First-principles data

| crystal | symmetry | method | magnetic moment per atom [Bohr magnetons per atom] |
|---|---|---|---|
| CrFe4Pd | F-43m | MS1 | 1.99 |